DFT results

Crystal  Symmetry  Case  Method  Remark  Result
trigonal C$_{3}$HfTaV  P3m1, trigonal  neutral vacancy on the vanadium sublattice (site 1 of 2), pure-element reservoirs, 48-atom supercell  MACE-MPA-0 (machine-learned potential)  -  formation energy 5.10 eV
monoclinic Pb$_{4}$S$_{2}$SeSn$_{4}$Te$_{5}$  P2/m, monoclinic  -  HSE06  doubtful: it includes the strain energy of another functional's geometry  energy of mixing from Pb2Sn2SSe3 and Pb2Sn2STe3 in the R-3m structure 6.517 meV/atom
orthorhombic Ag$_{5}$Cu$_{4}$(010) slab  Fmm2, orthorhombic  film thickness 5.9 Å  r2SCAN+SOC  -  density of states within about 0.2 eV of the Fermi level 0.340 states/eV per atom
hexagonal AsNV$_{2}$  P6$_{3}$/mmc, hexagonal  Sn-for-vanadium substitution, substituted fraction x = 1/16  r2SCAN  -  lattice constant a 3.123 Å; lattice constant c 11.54 Å; mean distance from the doped site to its 3 nearest neighbours 2.390 Å; change in volume per atom 4.805 %
monoclinic Al$_{2}$Ca$_{3}$Pt$_{7}$  C2/m, monoclinic  neutral vacancy on the Ca sublattice (16-fold site), periodic cell with 36 atoms  r2SCAN  -  largest shift of a host atom 3.028 Å
Zr3Co2Cu  P4/mmm  (110) surface, 6.7 Å film  PBEsol  -  work function 3.79 eV
Cu5Sb  C2/m  -  EV93  -  density of states within about 0.2 eV of the Fermi level 0.259 states/eV per atom
tetragonal Ga$_{2}$TiZr$_{2}$  P4/mbm, tetragonal  -  PET-OMat-S (machine-learned potential)  -  shear modulus (Hill average) 62.96 GPa; Young's modulus (Hill average) 158.7 GPa; elastic constant C11 179.3 GPa; elastic constant C12 60.96 GPa; elastic constant C13 89.84 GPa; elastic constant C33 153.2 GPa
orthorhombic AgAs$_{2}$CuGa$_{4}$Te$_{4}$  C222, orthorhombic  -  PET-OMAD-S+D3(BJ) (machine-learned potential)  -  bulk modulus 60 GPa
orthorhombic CdSeTeZn  I2$_{1}$2$_{1}$2$_{1}$, orthorhombic  -  LDA  -  calculated widest gap near the Fermi level 0.436 eV; calculated gap between filled and empty levels 0.436 eV
monoclinic AuCsSeTe$_{2}$  C2/c, monoclinic  neutral vacancy on the Cs sublattice, pure-element reservoirs, 40-atom supercell  r2SCAN  -  formation energy 3.35 eV
triclinic MgTiO$_{3}$ (magnesium titanium trioxide)  P$\bar{1}$, triclinic  (010)-oriented surface, film thickness 9.7 Å  HSE06  -  mean distance to the nearest neighbour 1.833 Å; distance between the film's outermost nuclei 8.786 Å; shortest distance between two atoms 1.707 Å
trigonal As$_{2}$C$_{2}$HfTi$_{3}$(11$\bar{2}$0) slab  P3m1, trigonal  film thickness 4.8 Å  HSE06  doubtful: it includes the strain energy of another functional's geometry  surface energy 2.16 J/m2
Ti3VS8  Immm  -  PBEsol  -  net magnetic moment 0.01 μB/atom
hexagonal Al$_{5}$Rh$_{2}$  P6$_{3}$/mmc, hexagonal  Pd-for-Al substitution (next to 8 Al and 4 Rh), substituted fraction x = 1/20  r2SCAN  -  substitution energy 0.19 eV
tetragonal Ag$_{3}$Cu(001) slab  P4/nmm, tetragonal  film thickness 15.3 Å  HSE06  -  calculated band gap 0.00 eV